Computed values

Mg4SiGe (space group P4/mmm) / vdW-DF / E_mix (ref. Mg2Ge and Mg2Si, both Fm-3m): 0.301 meV/atom